At the AM05 level, AlF$_{6}$La (Fm-3m) (+1% uniaxial strain along [110]) shows an E(ε) − E(0) of 0.250 meV atom⁻¹ and a stress along the uniaxial loading direction (positive for tension) of 0.443 GPa.
At the HSE06 hybrid DFT level, HRbSeZn (R-3m) shows a volume of 24 Å³/atom.
According to r2SCAN meta-GGA, monoclinic AlNbO$_{4}$ (C2/m) (+0.75% uniaxial strain along [010]) (remark: doubtful) has an effective mass of electrons of 1.34 m0.
According to optB88-vdW, Zr2TiS6 (P-31c) (remark: doubtful: it includes the strain energy of another functional's geometry) has an E$_{rel}$ (reference: P-31m ordering, 67% unlike pairs) of -0.119 meV atom⁻¹.
At the PET-OMat-S (machine-learned potential) level, L12 NiPt$_{3}$ shows a longitudinal sound speed in the polycrystalline material of 4.191 km s⁻¹, a S-wave velocity of the polycrystalline material of 2.015 km s⁻¹ and a θ$_{D}$ from elastic constants of 276.4 K.
According to rVV10, C13H17F2N5O2Pt (P-1) has a heat of formation of -0.3 eV per atom.
At the MACE-MPA-0+D3(BJ) (machine-learned potential) level, Bi$_{2}$HfO$_{6}$Sr (R3) shows an incompressibility of 103 GPa.
According to DFT (PBEsol), Co$_{6}$IrPt (P-6m2) (remark: without LO-TO splitting) has a top zone-centre optical mode of 274 cm-1.
According to HSE06 hybrid DFT, BiRbSTe (R3m) has a computed smallest valence-to-conduction band gap at the same k-point of 2.038 eV and an orientationally averaged effective hole mass (harmonic average) of 0.868 m0.
At the RPA@r²SCAN level, InLaNi$_{2}$ (Amm2) shows a ΔE relative to Pmma of 96.81 meV atom⁻¹.
At the rev-vdW-DF2 level, Br$_{3}$Ge (R-3) shows an effective mass of electrons of 1.08 m0.
According to PET-OMat-S (machine-learned potential), Mo4Co3Ir (Pmm2) (at 6 GPa) has a volume of 13 Å³/atom.
According to MACE-MPA-0+D3(BJ) (machine-learned potential), NbO$_{7}$Y$_{3}$ (Pnma) has a volume of 13 Å³/atom.
According to optB88-vdW, FeIr$_{2}$Zn (P4/mmm) has a magnetic moment of 0.0 μ_B/atom.
According to DFT (PBEsol), NiSc$_{3}$Zn$_{2}$ (P-3m1) (at 6 GPa) has a computed band-gap energy of 0.0 eV.
According to DFT (PBEsol), Al$_{4}$SSe$_{4}$Te (Pmm2) has a computed band-gap energy of 2.3 eV.